First-principles data

crystal	space group	case	theory	remark	result
Cu₃CoZr₄	Pmm2, no. 25	-	HSE06	-	mean density of states in a window of roughly ±0.4 eV centred on EF 0.731 states/eV per atom
TiSn3S7Te	P3m1	-	rVV10	-	mean density of states in a window of roughly ±0.4 eV centred on EF 0.359 states/eV per atom
Bi2Te3-type In₂Te₃	R3̄m, no. 166	substitutional gold impurity at the indium site, doped with 25% gold	LDA	-	mean density of states in a window of roughly ±0.4 eV centred on EF 0.417 states/eV per atom
Ga₉TiSc₂	P4/mmm, no. 123	neutral vacancy on the gallium sublattice (site 1 of 4), supercell of 24 atoms	HISS	-	mean density of states in a window of roughly ±0.4 eV centred on EF 0.285 states/eV per atom
TiAs	P2₁3, no. 198	-	LDA	-	mean density of states in a window of roughly ±0.4 eV centred on EF 0.531 states/eV per atom
MoIr3	P63/mmc	In substituting for Mo, 1 in 6	PBEsol	-	mean density of states in a window of roughly ±0.4 eV centred on EF 0.513 states/eV per atom
MnMoP2	P63/mmc	neutral P vacancy, 32-atom cell	r2SCAN	-	mean density of states in a window of roughly ±0.4 eV centred on EF 0.524 states/eV per atom; spin polarization near EF -29.81 %; M_tot per cell 21.79 Bohr magnetons; max. atomic spin moment ms 3.236 Bohr magnetons
ZrVCN	R3̄m, no. 166	-	v2-sregTM	-	mean density of states in a window of roughly ±0.4 eV centred on EF 0.486 states/eV per atom
Nb₃AsSe₃	P6₃/m, no. 176	substitutional tin impurity at the arsenic site, 1 out of 4	PBEsol	-	mean density of states in a window of roughly ±0.4 eV centred on EF 0.439 states/eV per atom
Si8C7Ge	Pmm2	neutral Si vacancy (site 4 of 6), 32-atom cell	SCAN+rVV10	-	mean density of states in a window of roughly ±0.4 eV centred on EF 0.135 states/eV per atom
Ta3W2	I4/mmm	neutral H interstitial, 25-atom cell	HISS	-	mean density of states in a window of roughly ±0.4 eV centred on EF 0.673 states/eV per atom
AgAuYCa	F4̄3m, no. 216	neutral vacancy on the calcium sublattice, supercell of 32 atoms	PBEsol	-	mean density of states in a window of roughly ±0.4 eV centred on EF 0.681 states/eV per atom
Al₇AuSr₂	P4mm, no. 99	-	LDA	-	mean density of states in a window of roughly ±0.4 eV centred on EF 0.309 states/eV per atom
Zn₂CuAu	Pmmn, no. 59	substitutional manganese impurity at the copper site, 1 out of 8	r2SCAN+rVV10	-	mean density of states in a window of roughly ±0.4 eV centred on EF 0.279 states/eV per atom; spin polarization near EF -4.44 %; M_tot per cell 3.951 Bohr magnetons; max. atomic spin moment ms 4.073 Bohr magnetons
NbTaN	P3̄m1, no. 164	-	HSE06	-	mean density of states in a window of roughly ±0.4 eV centred on EF 0.360 states/eV per atom
ordered In₀.₅Ga₀.₅Sb	C222, no. 21	neutral vacancy on the gallium sublattice (site 1 of 2), supercell of 36 atoms	WC	-	mean density of states in a window of roughly ±0.4 eV centred on EF 0.436 states/eV per atom
Pt₂IrMn	P4/mmm, no. 123	-	HSE06	-	mean density of states in a window of roughly ±0.4 eV centred on EF 0.555 states/eV per atom; max. atomic spin moment ms 4.297 Bohr magnetons
NbV2	P63/mmc	Mn substituting for V (6-fold site), 1 in 24	HSE06	-	mean density of states in a window of roughly ±0.4 eV centred on EF 0.610 states/eV per atom
B2 AuSc	-	substitutional cadmium impurity at the scandium site, 1 out of 16	r2SCAN	-	mean density of states in a window of roughly ±0.4 eV centred on EF 0.650 states/eV per atom
Al₅Cu₇Zr	Cm, no. 8	-	optB88-vdW	-	mean density of states in a window of roughly ±0.4 eV centred on EF 0.296 states/eV per atom
Ga4NAs3	Amm2	neutral Ga vacancy (next to 2 N), 32-atom cell	PBEsol	-	mean density of states in a window of roughly ±0.4 eV centred on EF 0.275 states/eV per atom
Y₆C₂N	C2/m, no. 12	neutral vacancy on the yttrium sublattice (next to 3 C), supercell of 36 atoms	r2SCAN+SOC	doubtful: the average over energy may be far from the value at the Fermi level itself, and can even change the other way	mean density of states in a window of roughly ±0.4 eV centred on EF 0.689 states/eV per atom
Zn₃Ag₃Mg	P6₃/m, no. 176	-	PBEsol	-	mean density of states in a window of roughly ±0.4 eV centred on EF 0.264 states/eV per atom
τ4-Al₃FeSi₂	Pbcn, no. 60	substitutional zinc impurity at the iron site, 1 out of 4	HLE17	-	mean density of states in a window of roughly ±0.4 eV centred on EF 0.291 states/eV per atom
W3Ru	Pm-3n	V substituting for W, 1 in 24	HSE06	-	mean density of states in a window of roughly ±0.4 eV centred on EF 0.758 states/eV per atom
AlAu	Pnma, no. 62	substitutional silver impurity at the gold site, doped with 6.25% silver	PBEsol	doubtful: the cells may differ in a second way, such as a distortion that only some of them made, so their differences needn't come from the stated change	mean density of states in a window of roughly ±0.4 eV centred on EF 0.237 states/eV per atom
La2SbTe3	P4/nmm	-	sX-LDA	-	mean density of states in a window of roughly ±0.4 eV centred on EF 0.166 states/eV per atom
SnNiNb	P6₃/mmc, no. 194	neutral vacancy on the tin sublattice, supercell of 36 atoms	LDA	-	mean density of states in a window of roughly ±0.4 eV centred on EF 0.900 states/eV per atom
PtTaSe₃Te	Cm, no. 8	substitutional niobium impurity at the tantalum site, doped with 16.7% niobium	r2SCAN+rVV10	-	mean density of states in a window of roughly ±0.4 eV centred on EF 0.468 states/eV per atom
In₃Zr₅	Cmmm, no. 65	-	LDA	-	mean density of states in a window of roughly ±0.4 eV centred on EF 0.986 states/eV per atom
ordered Hf₀.₅Zr₀.₅Sb₀.₅As₀.₅	P6̄m2, no. 187	-	HSE06	-	mean density of states in a window of roughly ±0.4 eV centred on EF 0.240 states/eV per atom
RuNbO4	R-3m	neutral Nb vacancy, 24-atom cell	MS-B86bl	-	mean density of states in a window of roughly ±0.4 eV centred on EF 0.152 states/eV per atom